{"formula": "CsScBr2Cl", "sg": "No. 65", "case": "under +2.25% of biaxial strain in the (110) plane", "xc": "PBEsol", "N(E) within ~0.4 eV of EF [states/eV per atom]": 0.549}
{"formula": "CsLiAu2S2", "sg": "No. 12", "xc": "LDA", "conduction-band effective mass [mₑ]": 0.36}